DFT results

LDA predicts that a slab cut parallel to the (10-10) plane of Ta2Co3Sn (~13 Å thick, indexed on the ordered crystal's axes) has a work function of 4.23 eV. mBEEF gives the (110) surface of WMo2Co2 in I4mm (4.4 Å film) (remark: doubtful) a work function of 4.86 eV. PBEsol gives Hf6In2N(0001) in #164 (15.3 Å thin film) a work function of 4.34 eV. HSE12 predicts that the (100) surface of Hf4ZrC2N3 in C2/m (9.3 Å film) has a work function of 3.79 eV. HSE06 predicts that a slab cut parallel to the (101) plane of CaLa2O2 (~12 Å thick, indexed on the ordered crystal's axes) (remark: doubtful: this k-mesh is coarse for a metal) has a work function of 2.02 eV. PBEsol predicts that MgLaRhSi2(100) in #119 (4.1 Å thin film) has a work function of 3.09 eV. vdW-DF3-opt1 predicts that ScIrBi(110) in #216 (6.8 Å thin film) has a work function of 4.16 eV. vdW-DF gives LaScPd2Ga2(10-10) in #164 (7.7 Å thin film) a work function of 3.37 eV. HSE06 gives a (111) film of Y6Al2C (about 11 Å thick (on the ordered crystal's own axes), with Sn for the outermost Al) a work function of 3.47 eV. HISS+SOC gives Ta2MoGe2Si4(001) in #5 (19.8 Å thin film) a work function of 4.29 eV. HSE06 gives Au2Cu3InSn6(10-10) in #164 (11.2 Å thin film) a work function of 4.26 eV. r²SCAN+rVV10 gives TiNi5Cu2(100) in #139 (3.6 Å thin film) a work function of 4.79 eV. r2SCAN predicts that Y3PS2(11-20) in #164 (7.8 Å thin film) has a work function of 2.91 eV. HISS gives CoCu6Al(11-20) in #166 (6.0 Å thin film) a work function of 4.72 eV. r2SCAN gives Mg4La2PtCu(010) in #38 (8.7 Å thin film) a work function of 3.22 eV. HSE06 gives the (10-11) surface of Ir3Sn4 in R-3m (3.6 Å film) a work function of 4.24 eV.